DFT results

Sr2Pb4Te5S (#12)
functional: r2SCAN meta-GGA
formation energy: -1.04 eV per atom

ZrN (zirconium(III) nitride) (#194)
functional: PET-OMAD-S (machine-learned potential)
bulk elastic modulus: 225 GPa
experiment: ZrN (Fm-3m): bulk modulus 248 GPa

ScAuTe3 (#36)
functional: r²SCAN+rVV10
formation energy: -0.59 eV per atom

gamma-trigermanium tetranitride
functional: HSE06 hybrid DFT
V/N: 9.8 Å^3/atom